Computed values

optB86b-vdW predicts that Ta2MoS6 (Cm) has an E_exf of 27.9 meV Å⁻². r²SCAN+rVV10 gives Pb3CdSe4 (R-3m) a magnetization M of 0.00 μB per atom. r²SCAN+rVV10 gives a neutral In monovacancy in In2SnSe (I-42d) a change in net magnetic moment per vacancy of 0.00 μ_B. r²SCAN+U predicts that MgFeGaO4 (P4122) has a formation energy of -2.29 eV/atom. RPBE gives the (211) surface of V3Zn (Pm-3n) (remark: on (211), with the saddle 1.85 eV below the gas) a dissociative adsorption barrier of gas-phase N2 (RPBE) of 0.00 eV. r²SCAN+rVV10 gives BaAu3In3 (Pmmn) a ρ_calc of 10.72 g cm⁻³, an energy relative to the most stable decomposition products of -30 meV/atom, a cohesive energy per atom of 3.66 eV/atom and an electronic DOS g(EF) of 0.39 per eV per atom. DFT (r2SCAN) predicts that B at an interstitial site in NdNi4Si (Cmmm) (remark: 4f moments left out) has a binding energy for single-B insertion of -0.96 eV, a volume change on inserting one B atom of 12.2 Å3 and a change in total cell magnetisation on addition of one boron atom of 0.00 μ_B. r²SCAN+rVV10 gives a neutral Te monovacancy in BiInTe (P21/m) (Te-rich) a formation enthalpy of 2.15 eV. r²SCAN+rVV10 gives a neutral Se monovacancy in TlCuHfSe3 (Cmcm) (Se-rich) a formation enthalpy of 2.76 eV. DFT (r2SCAN) predicts that NiMn2Se4 (Fd-3m) has a bulk modulus B of 67 GPa. DFT (r2SCAN) predicts that Y2CuSi3 (Fmmm) has a ρ_calc of 4.83 g cm⁻³, an energy relative to the most stable decomposition products of -44 meV/atom, a cohesive energy per atom of 5.16 eV/atom and an electronic DOS g(EF) of 0.26 per eV per atom. optB86b-vdW gives SrBi4Te7 (P-3m1) a V/N of 35.1 Å³ per atom. the study of a defect (r²SCAN, against HSE06's band edges) predicts that O-site N in silica (Pm-3m) has a defect formation energy for a midgap Fermi level, minimized over the allowed atomic chemical potentials of 2.53 eV. DFT (r2SCAN) predicts that UTi3Tc4 (Pmmm) has a formation energy of -0.47 eV/atom. r²SCAN+rVV10 gives HoTe3 (Cmcm) a modulus of elasticity in shear of 26 GPa and a Young's modulus of 65 GPa. the study of a defect in HSE06 (with r²SCAN's lattice and size correction) gives Hf-site Sb in SrHfGeO5 (C2/c) a HSE06 donor ionization energy of 1.36 eV, a HSE06 acceptor ionisation energy of the defect, measured from the top of the valence band of 4.15 eV and a deepest defect transition level measured from the nearer of the VBM and CBM (HSE06) of 1.36 eV. optB88-vdW gives CrSe2 (P-3m1) a V/N of 20.5 Å³ per atom. hybrid DFT (HSE06) gives Li2BaSrH6 (Fm-3m) a V/N of 11.8 Å³ per atom. RPBE gives a (011)-oriented surface of AuGa (Pnma) a surface energy σ of 0.44 J/m^2. r²SCAN+rVV10 gives a (320)-oriented surface of 3C-gallium phosphide an ionization potential of 5.37 eV. When GaP (F-43m) is measured, the ionisation energy is 6.01 eV. r²SCAN+rVV10 predicts that RbTbTe2 (R-3m) has a V/N of 36.9 Å³ per atom. r²SCAN, against HSE06's band edges predicts that P on Mo's site in orthorhombic Y2Mo3O12 (Pbcn) has a donor ionization energy of 4.75 eV. r²SCAN+rVV10 gives Bi3SbSe6 (P21/m) a modulus of elasticity in shear of 10 GPa and a Young's modulus of 28 GPa. r²SCAN+rVV10 gives V3Sb4 (C2/m) a ρ_calc of 7.24 g cm⁻³, an energy relative to the most stable decomposition products of -20 meV/atom, a cohesive energy per atom of 3.97 eV/atom and an electronic DOS g(EF) of 0.21 per eV per atom. PBE0 gives K2NaAlAs2 (Ibam) a calculated bandgap energy of 2.44 eV. DFT (r2SCAN) gives Mg15Hf48CrN16 (Fmm2) a V/N of 17.7 Å³ per atom. r²SCAN+rVV10 gives the (100) surface of AgZnGaSe3 (C222) a surface energy σ of 0.52 J/m^2. DFT (r2SCAN) gives a (001)-oriented surface of MnGa2 (P-1) a surface energy σ of 0.89 J/m^2. PET-MAD, on structures that it relaxed and DFT didn't gives a (01-12)-oriented surface of Mn3WO6 (R-3) (remark: on (01−12), O next to Mn, H to O) a MLIP energy of adjacent coadsorbed H2O fragments (MLIP-relaxed structures) of -1.62 eV. the study of doping limits (r²SCAN, against HSE06's band edges) gives MgZn2O3 (Cmc21) a depth of the n-type pinning level below the bottom of the conduction band of -1.27 eV and a p-type Fermi-level pinning energy above the valence-band maximum of 0.14 eV. r²SCAN+rVV10 gives BaDyCuTe3 (Cmcm) a formation energy of -1.48 eV/atom. r²SCAN+rVV10 gives ordered NdTe0.2Se0.8 (C2/m) a formation energy of -2.04 eV/atom.